Co (#194), fully relaxed (112̄0)[0001] shear deformation; DFT-PBEsol (remark: past the first instability in PBEsol); total magnetization per 2-atom cell under 12.2% shear strain 3.17 μ_B; total magnetization per 2-atom cell under 14% shear strain 3.18 μ_B; total magnetization per 2-atom cell under 15.5% shear strain 3.19 μ_B; total magnetization per 2-atom cell under 17.5% shear strain 3.2 μ_B; total magnetization per 2-atom cell under 21% shear strain 3.23 μ_B
Fe (#229), fully relaxed (123)[111̄] shear deformation; DFT-PBEsol; total magnetization per 1-atom cell under 17.5% shear strain 2.19 μ_B; total magnetization per 1-atom cell under 19.5% shear strain 2.19 μ_B; total magnetization per 1-atom cell under 21% shear strain 2.2 μ_B; total magnetization per 1-atom cell under 21.9% shear strain 2.2 μ_B; total magnetization per 1-atom cell under 22.8% shear strain 2.2 μ_B; total magnetization per 1-atom cell under 24.5% shear strain 2.21 μ_B